Computed values

Q: What does PBEsol give for the (001) Rh5Ni4 surface [I4/mmm, tetragonal] (film thickness 7.3 Å)?
A: The specific surface energy is 2.6 J/m^2.

Q: What does HSE06 give for neutral Ga_In in InGa3P2As2 [P3m1, trigonal] (supercell of 32 atoms)?
A: The calculated largest eigenvalue gap in the neighborhood of the Fermi level is 1.437 eV and the calculated energy of the lowest unoccupied state relative to the highest occupied state is 1.437 eV.

Q: What does HISS give for the (100) MgGa2Al2 surface [I4/mmm, tetragonal] (film thickness 4.1 Å)?
A: The calculated energy gap is 0.0 eV.

Q: What does optPBE-vdW give for neutral H_i in Cs3SO4F [P-43m, cubic] (36-site supercell, all Δμ = 0 relative to the elemental phases) (remark: doubtful: it includes the strain energy of another functional's geometry)?
A: The E_form is 2.6 eV.